First-principles data

Compound & Symmetry & Case & Theory & Remark & Result & expt. \\
\hline
ZnNi14Ti & P4/mmm & - & r²SCAN & - & mean Bader effective charge Q_B of Ti 1.42 e; mean Bader effective charge Q_B of Ni -0.13 e; mean Bader effective charge Q_B of Zn 0.35 e & - \\
Zr8S3 & C2/m & - & r²SCAN & - & Zr 4d orbital occupancy per atom 3.2; centre of gravity of the occupied Zr 4d states with respect to the Fermi energy -1.73 eV; S 3p orbital occupancy per atom 4.5; centre of gravity of the occupied S 3p states with respect to the Fermi energy -5.84 eV & - \\
C12H10Cu2N4O8 & P21/c & - & r2SCAN+rVV10 & - & hole mass along the b-axis 5.5 mₑ & - \\
GaEu3P3 & Cmce & recoil-free γ-ray resonance absorption by europium-151 & r2SCAN+rVV10 & - & ⟨δ⟩ relative to EuF3 -9.1 mm/s & - \\
Ca6As2PN & P21/c & - & HSE06 & - & calculated band-gap energy 1.88 eV & - \\
Y3Mg2Ag & P4/mmm & - & r²SCAN & - & atomic volume 26.3 A^3/atom & - \\
Bi2PdY6 & P-62m & - & r2SCAN+rVV10 & - & atomic volume 28.3 A^3/atom & - \\
Sn3Al3La2 & Pmmm & - & r²SCAN & - & stiffness matrix element C44 34.3 GPa; stiffness matrix element C55 33.7 GPa; stiffness matrix element C66 36.9 GPa & - \\
Y7Pt2Se2 & Imm2 & - & r²SCAN & - & atomic volume 25.6 A^3/atom & - \\
Zn3La4 & R-3m & - & r²SCAN & - & calculated band-gap energy 0.00 eV & - \\
BaMg2ZnIn & I4mm & - & r²SCAN & - & barium electric field gradient (V_zz) 7.07 ×10²¹ V/m²; Ba-site field-gradient asymmetry parameter 0.00; Ba NQCC (absolute value) 40.4 MHz; frequency of the uppermost Ba NQR line 20.2 MHz; magnesium electric field gradient (V_zz) -0.31 ×10²¹ V/m²; Mg-site field-gradient asymmetry parameter 0.10 & - \\
Hf4PTe5 & C2/m & - & r2SCAN+rVV10 & - & phosphorus electric field gradient (V_zz) -1.31 ×10²¹ V/m²; P-site field-gradient asymmetry parameter 0.07 & - \\
K2CoO6H6 & R-3 & - & r2SCAN+U & - & calculated band-gap energy 2.18 eV & - \\
Y4C2Te & Cmcm & - & r²SCAN & - & density of electronic states at ε_F 0.35 per eV per atom & - \\
Ga3AuCu4La2 & P-4m2 & - & r²SCAN & - & calculated band-gap energy 0.00 eV & - \\
K3Cs3Te4Se2 & P-62m & - & r2SCAN+rVV10 & - & atomic volume 44.6 A^3/atom & - \\
Y3Mg3Ir2Al & P-62m & - & r²SCAN & - & calculated band-gap energy 0.00 eV & - \\
AuBiO2 & C2/m & - & HSE06 & - & calculated band-gap energy 1.96 eV & - \\
BeNaSb & P63/mmc & - & r²SCAN & - & B/G ratio 1.36; speed of sound (longitudinal) 4.46 km s⁻¹; transverse sound velocity 2.72 km s⁻¹; average sound velocity 3.00 km s⁻¹; T_D 313 K; minimum lattice thermal conductivity 0.68 W/m·K & - \\
Ga2P3O9F3 & P63/m & - & r²SCAN & - & in-plane electron effective mass m*_ab 0.59 mₑ; conduction-band effective mass along c 0.51 mₑ & - \\
BaLa4Co5O15 & P-1 & - & r2SCAN+U & - & N_V (300 K) 1.9e+19 per cm³; energy separation to the next valence band of the same spin 0.08 eV; separation of the valence-band edges of the two spin channels 0.25 eV & - \\
Cd2MnTe3 & P3m1 & - & r2SCAN+rVV10 & - & in-plane electron effective mass m*_ab 0.15 mₑ; conduction-band effective mass along c 0.23 mₑ & - \\
Al2CrO5 & C2/c & - & r2SCAN+U & - & stiffness matrix element C46 18.0 GPa & - \\
Rh3Pr2Ge5 & Ibam & - & r²SCAN & - & nearest-neighbour Rh–Ge distance 2.43 Å; nearest-neighbour Pr–Ge distance 3.02 Å & - \\
Zn2Sr3 & P4/mbm & - & r²SCAN & metallic, and in good metals electrons carry most of the heat & B/G ratio 2.78; speed of sound (longitudinal) 2.98 km s⁻¹; transverse sound velocity 1.47 km s⁻¹; average sound velocity 1.65 km s⁻¹; T_D 150 K; minimum lattice thermal conductivity 0.31 W/m·K & - \\
Mn3N4 & Pnma & - & HSE06 & - & calculated band-gap energy 0.00 eV & - \\
PbTiO3 & C2/c & - & r²SCAN & - & compression modulus 42 GPa & PbTiO3 (tetragonal perovskite, P4mm): bulk modulus = 88 GPa (single crystal, Brillouin light scattering) \\
K2PdCl4 & P4/mmm & - & r2SCAN+rVV10 & - & average electron effective mass 1.10 mₑ & - \\
C16H13FN2O2 & P-1 & - & r2SCAN+rVV10 & - & energy above hull (E_hull) 260 meV/atom; atomisation energy per atom 5.16 eV/atom; mass density 1.45 g cm⁻³ & - \\
Ag2Ca2Sr & I4/mmm & - & r²SCAN & - & visible light transmission (VLT) through a 10 nm film 53 %; spectral width of the indefinite-permittivity range 0.00 eV; avg. Im ε_inter for λ from 800 to 2500 nm 33 & - \\
C11H11NO3S2 & P-1 & - & HSE06 & - & calculated direct band gap 2.57 eV; calculated fundamental gap including spin–orbit effects 2.57 eV & - \\
CsAlF4 & P-62m & - & GW (G₀W₀@r2SCAN) & - & calculated direct band gap 11.92 eV; QP weight at the VBM 0.82; spectral weight of the quasiparticle peak at the CBM 0.90; calculated fundamental gap including spin–orbit effects 11.86 eV; calculated minimum direct band gap with spin-orbit coupling 11.88 eV & - \\